{"formula": "ScTeCl", "case": "sheet, on the lattice of GaTeCl", "xc": "DFT-r2SCAN", "average nearest-neighbor distance ⟨dNN⟩ [Å]": 2.445, "thickness excluding van der Waals radii [Å]": 6.484}
{"formula": "Mg₅Co₉P₇", "sg": "P-6", "case": "under uniaxial strain of +1% in the [0001] direction", "xc": "DFT-PBEsol", "average transverse strain [%]": -0.283}